When Ru on Si's site in diamond cubic Si in Fd-3m (neutral, 1e20 defects/cm³) is calculated with r²SCAN + T-matrix and Boltzmann transport (remark: this method missed its lab check), the mean inverse phonon lifetime at 1 THz from defect-induced force-constant changes alone is 0.016 ns⁻¹, the mean inverse phonon lifetime at 1.5 THz from defect-induced force-constant changes alone is 0.083 ns⁻¹, the mean inverse phonon lifetime at 2 THz from defect-induced force-constant changes alone is 0.27 ns⁻¹, the mean inverse phonon lifetime at 3 THz from defect-induced force-constant changes alone is 2.5 ns⁻¹, the mean inverse phonon lifetime at 4 THz from defect-induced force-constant changes alone is 48 ns⁻¹ and the mean inverse phonon lifetime at 6 THz from defect-induced force-constant changes alone is 59 ns⁻¹.

We ran r²SCAN + T-matrix and Boltzmann transport on an interstitial H atom in c-boron nitride (neutral, 1 unpaired electron, 1e20 defects/cm³) (remark: this method missed its lab check; leaves out scattering by the defect's spin or reorientation) and found that its mean inverse phonon lifetime at 3 THz from defect-induced force-constant changes alone is 0.043 ns⁻¹, its mean inverse phonon lifetime at 4 THz from defect-induced force-constant changes alone is 0.15 ns⁻¹, its mean inverse phonon lifetime at 6 THz from defect-induced force-constant changes alone is 0.93 ns⁻¹, its mean inverse phonon lifetime at 8 THz from defect-induced force-constant changes alone is 4.0 ns⁻¹, its mean inverse phonon lifetime at 12 THz from defect-induced force-constant changes alone is 79 ns⁻¹ and its mean inverse phonon lifetime at 16 THz from defect-induced force-constant changes alone is 77 ns⁻¹.

We ran HSE06 (partly with r²SCAN force constants) + T-matrix and Boltzmann transport on a Pb-for-C substitution in zinc-blende carborundum (neutral, 1e20 defects/cm³) (remark: the same calculation in r2SCAN missed its lab check) and found that its mean inverse phonon lifetime at 2 THz from defect-induced force-constant changes alone is 0.11 ns⁻¹, its mean inverse phonon lifetime at 3 THz from defect-induced force-constant changes alone is 0.64 ns⁻¹, its mean inverse phonon lifetime at 4 THz from defect-induced force-constant changes alone is 2.6 ns⁻¹, its mean inverse phonon lifetime at 6 THz from defect-induced force-constant changes alone is 29 ns⁻¹, its mean inverse phonon lifetime at 8 THz from defect-induced force-constant changes alone is 200 ns⁻¹ and its mean inverse phonon lifetime at 12 THz from defect-induced force-constant changes alone is 110 ns⁻¹.

We ran HSE06 (partly with r²SCAN force constants) + T-matrix and Boltzmann transport on an As-for-O substitution in β-gallium sesquioxide (threefold (two tetrahedral Ga neighbors) O site, charge +1, no free-carrier scattering, 1e20 defects/cm³) (remark: the same calculation in r2SCAN missed its lab check on dopants that give free carriers; the defect's scattering is probably a little low; the longest shear waves are probably too slow) and found that its mean inverse phonon lifetime at 1 THz from defect-induced force-constant changes alone is 0.46 ns⁻¹.

When an interstitial Fe atom in alpha-aluminum(III) oxide (charge +2, no free-carrier scattering, 1e20 defects/cm³) is calculated with r²SCAN + T-matrix and Boltzmann transport (remark: this method missed its lab check on dopants that give free carriers; the defect's scattering is probably a little low), the mean inverse phonon lifetime at 2 THz from defect-induced force-constant changes alone is 0.76 ns⁻¹, the mean inverse phonon lifetime at 3 THz from defect-induced force-constant changes alone is 3.9 ns⁻¹, the mean inverse phonon lifetime at 4 THz from defect-induced force-constant changes alone is 13 ns⁻¹, the mean inverse phonon lifetime at 6 THz from defect-induced force-constant changes alone is 90 ns⁻¹, the mean inverse phonon lifetime at 8 THz from defect-induced force-constant changes alone is 170 ns⁻¹ and the mean inverse phonon lifetime at 12 THz from defect-induced force-constant changes alone is 190 ns⁻¹.

When an interstitial Mo atom in aluminium nitride (neutral, 1e20 defects/cm³) is calculated with PBEsol (partly with r²SCAN force constants) + T-matrix and Boltzmann transport (remark: the same calculation in r2SCAN missed its lab check; from a small supercell, whose images affect the defect strongly), the mean inverse phonon lifetime at 2 THz from defect-induced force-constant changes alone is 0.30 ns⁻¹, the mean inverse phonon lifetime at 3 THz from defect-induced force-constant changes alone is 1.5 ns⁻¹, the mean inverse phonon lifetime at 4 THz from defect-induced force-constant changes alone is 5.1 ns⁻¹, the mean inverse phonon lifetime at 6 THz from defect-induced force-constant changes alone is 100 ns⁻¹, the mean inverse phonon lifetime at 8 THz from defect-induced force-constant changes alone is 160 ns⁻¹ and the mean inverse phonon lifetime at 12 THz from defect-induced force-constant changes alone is 230 ns⁻¹.

We ran r²SCAN + T-matrix and Boltzmann transport on a Mo-for-B substitution in cubic boron monoarsenide (charge +1, 2 unpaired electrons, no free-carrier scattering, 1e20 defects/cm³) (remark: this method missed its lab check on dopants that give free carriers; leaves out scattering by the defect's spin or reorientation) and found that its mean inverse phonon lifetime at 1.5 THz from defect-induced force-constant changes alone is 0.79 ns⁻¹, its mean inverse phonon lifetime at 2 THz from defect-induced force-constant changes alone is 3.0 ns⁻¹, its mean inverse phonon lifetime at 3 THz from defect-induced force-constant changes alone is 48 ns⁻¹, its mean inverse phonon lifetime at 4 THz from defect-induced force-constant changes alone is 140 ns⁻¹, its mean inverse phonon lifetime at 6 THz from defect-induced force-constant changes alone is 79 ns⁻¹ and its mean inverse phonon lifetime at 8 THz from defect-induced force-constant changes alone is 46 ns⁻¹.

We ran HSE06 (partly with r²SCAN force constants) + T-matrix and Boltzmann transport on a Ti-for-Ga substitution in gallium monophosphide (charge +1, no free-carrier scattering, 1e20 defects/cm³) (remark: the same calculation in r2SCAN missed its lab check on dopants that give free carriers; the defect's scattering is probably a little low; from a small supercell, whose images affect the defect strongly) and found that its mean inverse phonon lifetime at 0.5 THz from defect-induced force-constant changes alone is 0.020 ns⁻¹, its mean inverse phonon lifetime at 1 THz from defect-induced force-constant changes alone is 0.36 ns⁻¹, its mean inverse phonon lifetime at 1.5 THz from defect-induced force-constant changes alone is 2.3 ns⁻¹, its mean inverse phonon lifetime at 2 THz from defect-induced force-constant changes alone is 9.8 ns⁻¹ and its mean inverse phonon lifetime at 3 THz from defect-induced force-constant changes alone is 50 ns⁻¹.

We ran PBEsol (partly with r²SCAN force constants) + T-matrix and Boltzmann transport on an Y-for-Hf substitution in monoclinic hafnium(IV) oxide (charge -1, no free-carrier scattering, 1e20 defects/cm³) (remark: the same calculation in r2SCAN missed its lab check on dopants that give free carriers; the defect's scattering is probably a little low; the host's anharmonic force constants fit less well than usual) and found that its mean inverse phonon lifetime at 1.5 THz from defect-induced force-constant changes alone is 0.69 ns⁻¹, its mean inverse phonon lifetime at 2 THz from defect-induced force-constant changes alone is 2.2 ns⁻¹, its mean inverse phonon lifetime at 3 THz from defect-induced force-constant changes alone is 9.0 ns⁻¹, its mean inverse phonon lifetime at 4 THz from defect-induced force-constant changes alone is 19 ns⁻¹, its mean inverse phonon lifetime at 6 THz from defect-induced force-constant changes alone is 29 ns⁻¹ and its mean inverse phonon lifetime at 8 THz from defect-induced force-constant changes alone is 46 ns⁻¹.

When a Rh-for-Mg substitution in magnesium monoxide (charge +1, no free-carrier scattering, 1e20 defects/cm³) is calculated with r²SCAN + T-matrix and Boltzmann transport (remark: this method missed its lab check on dopants that give free carriers; the defect's scattering is probably a little low), the mean inverse phonon lifetime at 2 THz from defect-induced force-constant changes alone is 0.080 ns⁻¹, the mean inverse phonon lifetime at 3 THz from defect-induced force-constant changes alone is 0.33 ns⁻¹, the mean inverse phonon lifetime at 4 THz from defect-induced force-constant changes alone is 0.94 ns⁻¹, the mean inverse phonon lifetime at 6 THz from defect-induced force-constant changes alone is 4.7 ns⁻¹, the mean inverse phonon lifetime at 8 THz from defect-induced force-constant changes alone is 19 ns⁻¹ and the mean inverse phonon lifetime at 12 THz from defect-induced force-constant changes alone is 99 ns⁻¹.

We ran PBEsol (partly with r²SCAN force constants) + T-matrix and Boltzmann transport on B on N's site in beta-Si3N4 in P63/m (2c (on the threefold axis) N site, neutral, B relaxed off the site, 1e20 defects/cm³) (remark: the same calculation in r2SCAN missed its lab check; this method makes the pure crystal's conductivity far too high) and found that its mean inverse phonon lifetime at 2 THz from defect-induced force-constant changes alone is 0.60 ns⁻¹, its mean inverse phonon lifetime at 3 THz from defect-induced force-constant changes alone is 5.7 ns⁻¹, its mean inverse phonon lifetime at 4 THz from defect-induced force-constant changes alone is 6.6 ns⁻¹, its mean inverse phonon lifetime at 6 THz from defect-induced force-constant changes alone is 76 ns⁻¹, its mean inverse phonon lifetime at 8 THz from defect-induced force-constant changes alone is 100 ns⁻¹ and its mean inverse phonon lifetime at 12 THz from defect-induced force-constant changes alone is 100 ns⁻¹.

When a Te-for-As substitution in gallium monoarsenide (charge +1, no free-carrier scattering, 1e20 defects/cm³) is calculated with HSE06 (partly with r²SCAN force constants) + T-matrix and Boltzmann transport (remark: the same calculation in r2SCAN missed its lab check on dopants that give free carriers; the defect's scattering is probably a little low), the mean inverse phonon lifetime at 0.5 THz from defect-induced force-constant changes alone is 0.0033 ns⁻¹, the mean inverse phonon lifetime at 1 THz from defect-induced force-constant changes alone is 0.072 ns⁻¹, the mean inverse phonon lifetime at 1.5 THz from defect-induced force-constant changes alone is 0.84 ns⁻¹, the mean inverse phonon lifetime at 2 THz from defect-induced force-constant changes alone is 8.1 ns⁻¹, the mean inverse phonon lifetime at 3 THz from defect-induced force-constant changes alone is 9.3 ns⁻¹ and the mean inverse phonon lifetime at 4 THz from defect-induced force-constant changes alone is 1.3 ns⁻¹.

We ran PBEsol (partly with r²SCAN force constants) + T-matrix and Boltzmann transport on a S-for-As substitution in aluminium arsenide (charge +1, no free-carrier scattering, 1e20 defects/cm³) (remark: the same calculation in r2SCAN missed its lab check on dopants that give free carriers; the defect's scattering is probably a little low) and found that its mean inverse phonon lifetime at 0.5 THz from defect-induced force-constant changes alone is 0.00045 ns⁻¹, its mean inverse phonon lifetime at 1 THz from defect-induced force-constant changes alone is 0.011 ns⁻¹, its mean inverse phonon lifetime at 1.5 THz from defect-induced force-constant changes alone is 0.11 ns⁻¹, its mean inverse phonon lifetime at 2 THz from defect-induced force-constant changes alone is 1.3 ns⁻¹, its mean inverse phonon lifetime at 3 THz from defect-induced force-constant changes alone is 19 ns⁻¹ and its mean inverse phonon lifetime at 4 THz from defect-induced force-constant changes alone is 21 ns⁻¹.

We ran HSE06 (partly with r²SCAN force constants) + T-matrix and Boltzmann transport on a N-for-O substitution in rutile tin(IV) oxide (charge -1, no free-carrier scattering, 1e20 defects/cm³) (remark: the same calculation in r2SCAN missed its lab check on dopants that give free carriers; the defect's scattering is probably a little low) and found that its mean inverse phonon lifetime at 1.5 THz from defect-induced force-constant changes alone is 0.074 ns⁻¹, its mean inverse phonon lifetime at 2 THz from defect-induced force-constant changes alone is 0.30 ns⁻¹, its mean inverse phonon lifetime at 3 THz from defect-induced force-constant changes alone is 4.6 ns⁻¹, its mean inverse phonon lifetime at 4 THz from defect-induced force-constant changes alone is 14 ns⁻¹, its mean inverse phonon lifetime at 6 THz from defect-induced force-constant changes alone is 23 ns⁻¹ and its mean inverse phonon lifetime at 8 THz from defect-induced force-constant changes alone is 34 ns⁻¹.

We ran PBEsol (partly with r²SCAN force constants) + T-matrix and Boltzmann transport on interstitial H in diamond-cubic Ge in Fd-3m (charge -1, no free-carrier scattering, 1e20 defects/cm³) (remark: the same calculation in r2SCAN missed its lab check on dopants that give free carriers; from a small supercell, whose images affect the defect strongly; the host's gap nearly or wholly closes in this functional; sensitive to a small gap between the defect's levels) and found that its mean inverse phonon lifetime at 0.5 THz from defect-induced force-constant changes alone is 0.025 ns⁻¹, its mean inverse phonon lifetime at 1 THz from defect-induced force-constant changes alone is 0.55 ns⁻¹, its mean inverse phonon lifetime at 1.5 THz from defect-induced force-constant changes alone is 14 ns⁻¹, its mean inverse phonon lifetime at 2 THz from defect-induced force-constant changes alone is 49 ns⁻¹, its mean inverse phonon lifetime at 3 THz from defect-induced force-constant changes alone is 30 ns⁻¹ and its mean inverse phonon lifetime at 4 THz from defect-induced force-constant changes alone is 35 ns⁻¹.

We ran HSE06 (partly with r²SCAN force constants) + T-matrix and Boltzmann transport on a Sc-for-Ga substitution in gallium mononitride (neutral, 1e20 defects/cm³) (remark: the same calculation in r2SCAN missed its lab check; from a small supercell, whose images affect the defect strongly) and found that its mean inverse phonon lifetime at 1 THz from defect-induced force-constant changes alone is 0.060 ns⁻¹, its mean inverse phonon lifetime at 1.5 THz from defect-induced force-constant changes alone is 0.31 ns⁻¹, its mean inverse phonon lifetime at 2 THz from defect-induced force-constant changes alone is 0.99 ns⁻¹, its mean inverse phonon lifetime at 3 THz from defect-induced force-constant changes alone is 6.4 ns⁻¹, its mean inverse phonon lifetime at 4 THz from defect-induced force-constant changes alone is 35 ns⁻¹ and its mean inverse phonon lifetime at 6 THz from defect-induced force-constant changes alone is 9.3 ns⁻¹.

We ran PBEsol (partly with r²SCAN force constants) + T-matrix and Boltzmann transport on a P-for-O substitution in zinc monoxide (neutral, 1 unpaired electron, 1e20 defects/cm³) (remark: the same calculation in r2SCAN missed its lab check; leaves out scattering by the defect's spin or reorientation; the change in the bonds probably reaches beyond the atoms calculated; the longest shear waves are probably too slow; sensitive to a small gap between the defect's levels) and found that its mean inverse phonon lifetime at 0.5 THz from defect-induced force-constant changes alone is 0.23 ns⁻¹ and its mean inverse phonon lifetime at 1 THz from defect-induced force-constant changes alone is 3.1 ns⁻¹.

We ran r²SCAN + T-matrix and Boltzmann transport on Sb on C's site in C in Fd-3m (charge +1, no free-carrier scattering, 1e20 defects/cm³) (remark: this method missed its lab check on dopants that give free carriers) and found that its mean inverse phonon lifetime at 4 THz from defect-induced force-constant changes alone is 0.19 ns⁻¹, its mean inverse phonon lifetime at 6 THz from defect-induced force-constant changes alone is 1.0 ns⁻¹, its mean inverse phonon lifetime at 8 THz from defect-induced force-constant changes alone is 3.7 ns⁻¹, its mean inverse phonon lifetime at 12 THz from defect-induced force-constant changes alone is 30 ns⁻¹, its mean inverse phonon lifetime at 16 THz from defect-induced force-constant changes alone is 160 ns⁻¹ and its mean inverse phonon lifetime at 24 THz from defect-induced force-constant changes alone is 97 ns⁻¹.

When interstitial H in monoclinic ZrO2 in P21/c (charge +1, no free-carrier scattering, 1e20 defects/cm³) is calculated with r²SCAN + T-matrix and Boltzmann transport (remark: this method missed its lab check on dopants that give free carriers; the defect's scattering is probably a little low; the host's anharmonic force constants fit less well than usual), the mean inverse phonon lifetime at 1.5 THz from defect-induced force-constant changes alone is 0.34 ns⁻¹, the mean inverse phonon lifetime at 2 THz from defect-induced force-constant changes alone is 0.95 ns⁻¹, the mean inverse phonon lifetime at 3 THz from defect-induced force-constant changes alone is 6.5 ns⁻¹, the mean inverse phonon lifetime at 4 THz from defect-induced force-constant changes alone is 24 ns⁻¹, the mean inverse phonon lifetime at 6 THz from defect-induced force-constant changes alone is 41 ns⁻¹ and the mean inverse phonon lifetime at 8 THz from defect-induced force-constant changes alone is 57 ns⁻¹.

We ran PBEsol (partly with r²SCAN force constants) + T-matrix and Boltzmann transport on a Mo-for-Al substitution in zinc-blende aluminum monophosphide (charge +1, 2 unpaired electrons, no free-carrier scattering, 1e20 defects/cm³) (remark: the same calculation in r2SCAN missed its lab check on dopants that give free carriers; the defect's scattering is probably a little low; leaves out scattering by the defect's spin or reorientation) and found that its mean inverse phonon lifetime at 1 THz from defect-induced force-constant changes alone is 0.074 ns⁻¹, its mean inverse phonon lifetime at 1.5 THz from defect-induced force-constant changes alone is 0.44 ns⁻¹, its mean inverse phonon lifetime at 2 THz from defect-induced force-constant changes alone is 1.7 ns⁻¹, its mean inverse phonon lifetime at 3 THz from defect-induced force-constant changes alone is 18 ns⁻¹, its mean inverse phonon lifetime at 4 THz from defect-induced force-constant changes alone is 49 ns⁻¹ and its mean inverse phonon lifetime at 6 THz from defect-induced force-constant changes alone is 47 ns⁻¹.

When a Ge-for-Sb substitution in aluminium antimonide (charge -1, no free-carrier scattering, 1e20 defects/cm³) is calculated with HSE06 (partly with r²SCAN force constants) + T-matrix and Boltzmann transport (remark: the same calculation in r2SCAN missed its lab check on dopants that give free carriers; the defect's scattering is probably a little low), the mean inverse phonon lifetime at 0.5 THz from defect-induced force-constant changes alone is 0.00078 ns⁻¹, the mean inverse phonon lifetime at 1 THz from defect-induced force-constant changes alone is 0.021 ns⁻¹, the mean inverse phonon lifetime at 1.5 THz from defect-induced force-constant changes alone is 0.41 ns⁻¹, the mean inverse phonon lifetime at 2 THz from defect-induced force-constant changes alone is 2.8 ns⁻¹ and the mean inverse phonon lifetime at 3 THz from defect-induced force-constant changes alone is 3.2 ns⁻¹.

When interstitial Mg in zinc-blende GeSi in F-43m (ordered model, charge +2, no free-carrier scattering, 1e20 defects/cm³) is calculated with HSE06 (partly with r²SCAN force constants) + T-matrix and Boltzmann transport (remark: the same calculation in r2SCAN missed its lab check on dopants that give free carriers; the real, disordered material conducts heat much less well), the mean inverse phonon lifetime at 0.5 THz from defect-induced force-constant changes alone is 0.0013 ns⁻¹, the mean inverse phonon lifetime at 1 THz from defect-induced force-constant changes alone is 0.026 ns⁻¹, the mean inverse phonon lifetime at 1.5 THz from defect-induced force-constant changes alone is 0.18 ns⁻¹, the mean inverse phonon lifetime at 2 THz from defect-induced force-constant changes alone is 0.95 ns⁻¹, the mean inverse phonon lifetime at 3 THz from defect-induced force-constant changes alone is 25 ns⁻¹ and the mean inverse phonon lifetime at 4 THz from defect-induced force-constant changes alone is 57 ns⁻¹.

When a Sb-for-B substitution in zinc-blende boron monophosphide (neutral, 1e20 defects/cm³) is calculated with r²SCAN + T-matrix and Boltzmann transport (remark: this method missed its lab check; rough, as its electronic state depends on the k-points), the mean inverse phonon lifetime at 1.5 THz from defect-induced force-constant changes alone is 0.27 ns⁻¹, the mean inverse phonon lifetime at 2 THz from defect-induced force-constant changes alone is 0.98 ns⁻¹, the mean inverse phonon lifetime at 3 THz from defect-induced force-constant changes alone is 13 ns⁻¹, the mean inverse phonon lifetime at 4 THz from defect-induced force-constant changes alone is 260 ns⁻¹, the mean inverse phonon lifetime at 6 THz from defect-induced force-constant changes alone is 66 ns⁻¹ and the mean inverse phonon lifetime at 8 THz from defect-induced force-constant changes alone is 120 ns⁻¹.